DFT results

- BP (001)/ZrB2 interface: r²SCAN interface energy 2.69 J/m^2
- ZrO2 (111) (Fm-3m)/GdVO4 (100) (I41/amd) stack: r²SCAN+rVV10 work of separation 1.33 J/m^2, shortest interfacial contact distance 2.13 Å, interfacial dipole energy -0.470 eV